DFT results

Al4Pt3Ru (P4/mmm) by HSE12s => mean atomic volume 13.9 A^3/atom
Ag4Ca2Ga3Mg (P-4m2) by r²SCAN+rVV10 => mean atomic volume 20.8 A^3/atom